First-principles data

| crystal | case | functional | remark | log10(A / s⁻¹) for the reaction from the adsorbed state at 250 °C | log10(k/s⁻¹) from the adsorbed state at 250 °C |
|---|---|---|---|---|---|
| pristine Cu(111) | reaction HfCl4 → HfCl3* + Cl* at a full inhibitor layer of phenol (bound by phenol → C6H5O* + ½ H2; 4.7 per nm²), less one molecule per cell,, 10 Pa gas pressure, 1.48 nm² cell | transition-state theory on r2SCAN+rVV10 | not checked against measurements; from a constrained structure, not a true saddle; the inhibitors move aside, over an unknown barrier; with estimated vibrations | 13.1 | 8.0 |
| bare TiN(100) slab | reaction Mo(CO)6 → Mo(CO)5* + CO* at a full inhibitor layer of butanal (bound by butanal → C4H7O* + ½ H2; 5.6 per nm²), less one molecule per cell,, 10 Pa gas pressure, 1.78 nm² cell | transition-state theory on r2SCAN+rVV10 | not checked against measurements; other bonds change too; the inhibitors move aside, over an unknown barrier; with estimated vibrations | 10.6 | -6.0 |
| pristine W(110) | reaction Hf(NMe2)4 → Hf(NMe2)3* + NMe2* (Hf(NMe2)4 = tetrakis(dimethylamido)hafnium) at a full inhibitor layer of diethyl disulfide (bound by Et2S2 → 2 C2H5S*; 2.7 per nm²), less one molecule per cell,, 10 Pa gas pressure, 1.48 nm² cell | transition-state theory on r2SCAN+rVV10 | not checked against measurements; an unconfirmed saddle; the inhibitors move aside, over an unknown barrier; the reference layer relaxed to a lower form; with estimated vibrations | 8.2 | 4.0 |
| bare Ru(0001) | reaction Hf(NMe2)4 → C8H23HfN4* + H* (by C-H scission; Hf(NMe2)4 = tetrakis(dimethylamido)hafnium) at a full inhibitor layer of butyltrihydroxysilane (bound by Si(nBu)(OH)3 → SiC4H11O3* + ½ H2; 5.1 per nm²), less one molecule per cell,, 1.57 nm² cell, gas at 10 Pa | transition-state theory on r2SCAN+rVV10 | not checked against measurements; from a constrained structure, not a true saddle; the reference layer relaxed to a lower form; with estimated vibrations | 8.6 | -11.3 |
| amorphous HfO2 with 6.7 OH per nm² | reaction O-[C3H9Si]* + HfCpCl3 → O-Hf(C5H5)Cl2* + [C3H9Si]Cl (HfCpCl3 = trichloro(cyclopentadienyl)hafnium) at a full inhibitor layer of (dimethylamino)trimethylsilane (bound by SiMe3(NMe2) + H* → SiC3H9* + C2H7N; 2.5 per nm²), 1.19 nm² cell, gas at 10 Pa | transition-state theory on r2SCAN+rVV10 | not checked against measurements; one patch of a glass that a learned potential made; with estimated vibrations | 10.7 | -11.4 |
| a-SiO2 (4.1 OH/nm²) | reaction O-[C3H9Si]* + Y(MeCp)3 → O-Y(MeCp)2* + [C3H9Si]MeCp (Y(MeCp)3 = tris(methylcyclopentadienyl)yttrium) at a full inhibitor layer of (dimethylamino)trimethylsilane (bound by SiMe3(NMe2) + H* → SiC3H9* + C2H7N; 2.8 per nm²), 10 Pa gas pressure, 1.45 nm² cell | transition-state theory on r2SCAN+rVV10 | not checked against measurements; a higher saddle may lie on the way; one patch of a glass that a learned potential made; the slab has a lower form; with estimated vibrations | 11.6 | -22.9 |